DFT results

Crystal; Space group; Method; Density of states within about 0.2 eV of the Fermi level [states/eV per atom]
MoPt₃Si₅; P3m1; r2SCAN+rVV10; 0.441